compound  symmetry  case  functional  remark  result
CoNi2B (cobalt nickel boride)  Cmcm  (110) slab, d_slab = 5.2 Å  MACE-MPA-0 (machine-learned potential)  -  surface formation energy 2.61 J/m2
YIn3N4 (yttrium indium nitride)  Pm-3m  neutral vacancy on the yttrium sublattice (V_Y), supercell size: 32 atoms  LDA (VWN)  doubtful: the average over energy may be far from the value at the Fermi level itself, and can even change the other way  electronic DOS in a window of about ±0.4 eV centered on the Fermi energy 0.573 states/eV per atom
CsCr5S8 (cesium chromium sulfide)  C2/m  chlorine substitutional on sulfur (Cl_S) (site 1 of 4), x_Cl = 6.25%  PBEsol+DMFT  not the ground state  maximum PM-phase persistent d-shell moment 3.699 μ_B; max. d-shell μ_inst 3.848 μ_B
La2PAs  R-3m  -  DFT (r2SCAN)  -  ΔHf -1.84 eV atom⁻¹
Cd3Zn5Te8  R3m  -  hybrid DFT (HSE06)  -  theoretical maximum gap around the Fermi energy 1.649 eV; theoretical highest occupied to lowest unoccupied eigenvalue gap 1.649 eV
ZrSnS3Se  Imm2  neutral Sn vacancy, 24-atom cell  DFT (r2SCAN)  -  average nearest-neighbor outward relaxation at the defect site -0.300 Å; maximum atomic displacement in the host lattice 2.157 Å
TiTa2Ru4Al intermetallic  -  film with its surfaces parallel to the (110) planes, thickness ~9 Å, Ir replacing the outermost Al atoms  SOGGA  -  electronic DOS in a window of about ±0.2 eV centered on the Fermi energy 0.728 states/eV per atom
CuBiSeTe  R-3m  two-dimensional structure, 1 ML  rev-vdW-DF2  -  theoretical VBM–CBM gap 0.28 eV
SrTi2Nb2O6 (strontium titanium niobium oxide)  P4/mmm  neutral vacancy on the niobium sublattice (V_Nb), supercell size: 33 atoms  vdW-DF-cx  -  theoretical highest occupied to lowest unoccupied eigenvalue gap 0.000 eV
HfMoO4 (hafnium molybdenum oxide)  I41/amd  (110) slab, d_slab = 5.3 Å  hybrid DFT (HSE06)  -  largest atomic spin magnetic moment 1.442 μ_B
Hf4ZrC5 (hafnium zirconium carbide)  I4/m  -  DFT (PBEsol)  -  second-order elastic constant C33 531.3 GPa; second-order elastic constant C44 172.3 GPa; Hill-averaged Poisson ratio 0.195; longitudinal acoustic velocity (polycrystalline average) 6.535 km/s; S-wave velocity of the polycrystalline material 4.021 km/s; elastic Debye temperature θD 571.9 K
Sn4PtS5Se5  Cm  sheet, 2 layers  rev-vdW-DF2  -  electron band mass 0.42 m_e
Sr2Ga3 intermetallic  Cmcm  (001) slab, d_slab = 4.3 Å  DFT (PBEsol)  -  work function φ 2.72 eV
CoCu2Al4 intermetallic  -  film with its surfaces parallel to the (100) planes, slab thickness of about 12 Å, surface indexed in the ordered cell  SCAN+rVV10  -  electronic DOS in a window of about ±0.2 eV centered on the Fermi energy 0.480 states/eV per atom
monoclinic yttrium oxide  C2/m  cadmium substitutional on yttrium (Cd_Y) (site 1 of 3), 1 of 18 replaced  r2SCAN+rVV10  -  total magnetic moment per cell 1 μ_B; largest atomic spin magnetic moment 0.235 μ_B
Ti3TaIn2  P4/mmm  Hf substituting for Ta, 1 in 4  DFT (r2SCAN)  -  electronic DOS in a window of about ±0.4 eV centered on the Fermi energy 0.883 states/eV per atom